Computed values

Q: What does PBE+D3(BJ) give for monoclinic BiSb₃SeTe₅ (Cm) (-2.4% biaxial strain in the (100) plane)?
A: The unit cell dimension a is 20.45 Å, the unit-cell parameter b is 4.154 Å, the lattice parameter c is 7.206 Å, the density ρ is 7.054 g/cm^3, the mean nearest-neighbor separation is 2.957 Å and the smallest first-neighbour distance of antimony is 2.808 Å.